Computed values

Task: estimate the r²SCAN molecular dynamics result for one impact of a neutral 50 eV Ar atom on Cl-exchanged α-quartz SiO2(0001) (9.7 geminal silanols per nm², 6.3 OH→Cl exchanges per nm²) (normal incidence, impact parameters 1.52 Å to Cl (0.7 Å above the surface) and 1.33 Å to O (2.2 Å below), slab at 0 K, depth measured from the topmost host atom, positive inward) (remark: one trajectory, not a mean).
Answer: distance from the projectile to its nearest atom (at 0.8 fs) 3.68 Å, distance from the projectile to its nearest atom (at 5 fs) 3.10 Å, distance from the projectile to its nearest atom (at 9.2 fs) 2.56 Å, distance from the projectile to its nearest atom (at 13.4 fs) 2.10 Å, distance from the projectile to its nearest atom (at 17.7 fs) 1.83 Å and distance from the projectile to its nearest atom (at 22.2 fs) 1.90 Å